[r2SCAN] Y3In3Ga2N8 [Pm], neutral In vacancy (site 3 of 3), 32-atom cell, from the pure elements: formation enthalpy = 6.1 eV
[rVV10] Hf2ZrTaS8 [P2/m], Bi substituting for Hf (site 1 of 2), 1 in 4: density of states within about 0.4 eV of the Fermi energy = 0.367 states/eV per atom
[HSE06+D3(BJ)] orthorhombic ordered TiW0.5Mo0.5Se4 [Imm2], Cl_Se defect (site 3 of 4), on 1 of 16 sublattice sites (remark: doubtful: it includes the strain energy of another functional's geometry): substitution energy = -0.7 eV
[PBEsol] orthorhombic In2SnTeO8 [Cmmm]: volume = 12 Å3/atom
[r2SCAN] trigonal Pd2Si (dipalladium silicide) [P31m], W_Si defect (site 2 of 2), on 1 of 9 sublattice sites: density of states within about 0.4 eV of the Fermi energy = 0.230 states/eV per atom
[MACE-MPA-0 (machine-learned potential)] monoclinic ordered Hf0.2Zr0.8C [C2/m], neutral Va_C defect (site 3 of 3), 30-site supercell, all Δμ = 0 relative to the elemental phases: formation enthalpy = 1.0 eV
[PBEsol] monoclinic ordered Sn0.8Ge0.2S0.8Se0.2 [Cm], neutral Va_S defect (site 2 of 4), 30-site supercell, all Δμ = 0 relative to the elemental phases: formation enthalpy = 2.0 eV
[HSE06] MgAgBi, (110) film, approximately 12 Å thick: electron work function = 4.1 eV
[PET-OMAD-S (machine-learned potential)] monoclinic Hf2Nb3C2N3 [C2/m]: volume = 11 Å3/atom
[HSEsol] BaMg2PtAu [Fmm2]: density of states within about 0.4 eV of the Fermi energy = 0.356 states/eV per atom
[HISS] monoclinic Rb2VSe5 [C2], (001)-oriented surface, 4.9 Å slab (remark: not the ground state): calculated band gap = 2.7 eV
[PBEsol+D3(BJ)] pyrite-type plumbic oxide, (001)-oriented surface, 5.4 Å slab: IP = 7.2 eV
[PBEsol] tetragonal ScRhPtSn [I-4m2]: Debye temperature from elastic constants = 305.1 K
[PBEsol+SOC] CuSnBi [F-43m], neutral Bi-on-Cu antisite, 24-atom cell, from the pure elements (remark: doubtful: it includes the strain energy of another functional's geometry): formation enthalpy = 1.2 eV
[HISS] alpha-Sn [Fd-3m], Ru substituting for Sn, 1 in 32: density of states within about 0.4 eV of the Fermi energy = 0.068 states/eV per atom
[r2SCAN+rVV10] trigonal Ag2Mn2TiSe6 [P-31m]: magnetization M = 0.7 Bohr magnetons per atom
[LDA] RbCdGeAs2 [P-1], (001) surface, 12.2 Å film: IP = 4.2 eV
[HSE06] tetragonal PtNi2CuAl4 [P4mm], (110)-oriented surface, 6.2 Å slab: calculated band gap = 0.0 eV
[r2SCAN] hexagonal ZrAuIn [P6_3mc], (11-20)-oriented surface, 9.1 Å slab: electron work function = 4.4 eV
[PBEsol+SOC] SmMoO4 [I41/amd]: magnetization M = 1.0 Bohr magnetons per atom
[LDA] orthorhombic Al7P3As3Sb [Imm2]: calculated largest eigenvalue gap in the neighborhood of the Fermi level = 0.886 eV, calculated E_gap (HOMO-LUMO) = 0.886 eV
[LDA] tetragonal LaNi2Si2 [P4/nmm], neutral Va_La defect, 30-site supercell, all Δμ = 0 relative to the elemental phases (remark: doubtful: it includes the strain energy of another functional's geometry): formation enthalpy = 5.1 eV
[r2SCAN+D4] rhombohedral Ga2Al3BN6 [R3], neutral Va_Al defect, 48-site supercell, all Δμ = 0 relative to the elemental phases: formation enthalpy = 9.1 eV
[MACE-MPA-0 (machine-learned potential)] tetragonal ordered YIn0.25Ga0.75Al2 [I4/mmm]: volume = 20 Å3/atom